According to RPBE-D3//r²SCAN+rVV10, CO₂/Ge(100)-(2×1)-H (one H bonded to each dimer atom) (coverage 0.78 per nm², intact) (remark: not checked against measurements) has a ΔE_ads (negative means binding) of -0.16 eV.
At the optB88-vdW//rev-vdW-DF2 level, SiH3CH3 adsorbed on Si-terminated C54-TiSi2(111) precovered with 3.9 (Cp) per nm² (1.82 nm² cell) (remark: the same calculation in rev-vdW-DF2 missed its lab check on clean surfaces; the layer has a lower arrangement that the search missed) shows a binding energy to the surface (negative if bound) of -0.43 eV.